When a Si atom (bonded to 4 O at 1.60 to 1.64 Å; 6.1 Å from the defect's centre; 3.5 Å into the amorphous SiO2 from the other interface) at interstitial H (charge +1; 3.1 Å into the amorphous SiO2 from the interface) in a stack of SiO$_{2}$/4H-SiC(11$\bar{2}$0) structure after nitridation is calculated with PBEsol ΔSCF on HSE06 geometries (remark: atoms' shifts narrowly missed their lab check; one small model of the interface; the frozen core made Si's shifts 12% too large in test molecules; includes this model's interface dipole), the Si 2p core-level shift relative to the mean binding energy inside defect-free 4H-SiC is 3.17 eV, the initial-state contribution to the Si 2p core-level shift relative to the mean line position inside defect-free 4H-SiC is 1.65 eV and the Si 2p CLS, final-state part (ref. mean line inside defect-free 4H-SiC) is 1.52 eV.